{"compound": "Ca6AgAu3", "space_group": "P21/m", "method": "r2SCAN meta-GGA", "formation energy [eV per atom]": -0.56}
{"compound": "ordered Sn0.5Ge0.5F3", "space_group": "#15", "method": "r2SCAN meta-GGA", "formation energy [eV per atom]": -2.58}